compound	space group	case	functional	result
Cu2ZnGeTe2S2	C2	temperature: 300, carriers: electrons, doping: 19	r2SCAN	ħω_po 28 meV; P-wave modulus (AMSET input) 107 GPa
SrSnBr4	C2/m	-	phonons at Γ and the response to a field (r2SCAN+rVV10)	ħω_po 17 meV
K4U5O21Te2	#2	-	phonons at Γ and the response to a field (r2SCAN)	ħω_po 36 meV
Sn4CaTe5	#166	temperature: 900, bands: hse06, carriers: electrons, doping: 19	phonons at Γ and the response to a field (r2SCAN+rVV10)	ħω_po 16 meV
Sn3SrTe4	#166	temperature: 600, bands: hse06, carriers: holes, doping: 19	phonons at Γ and the response to a field (r2SCAN+rVV10)	ħω_po 16 meV